* Ni/Ir(100), single adatom at a close-packed step: transition-state theory on r2SCAN+rVV10 (remark: this method missed its lab check on barriers; functionals disagree on its spin) single-path rate of terrace migration by hopping at 25 °C 0.0020 s⁻¹, single-path rate of terrace migration by hopping at 100 °C 2.4 s⁻¹, single-path rate of terrace migration by hopping at 250 °C 7400 s⁻¹, single-path rate of terrace migration by hopping at 400 °C 650000 s⁻¹
* Ti/Rh(100), single adatom at a close-packed step: transition-state theory on PBEsol (remark: the same calculation in r2SCAN+rVV10 missed its lab check on barriers) single-path rate of terrace migration by hopping at 25 °C 0.49 s⁻¹, single-path rate of terrace migration by hopping at 100 °C 180 s⁻¹, single-path rate of terrace migration by hopping at 250 °C 140000 s⁻¹, single-path rate of terrace migration by hopping at 400 °C 6e+06 s⁻¹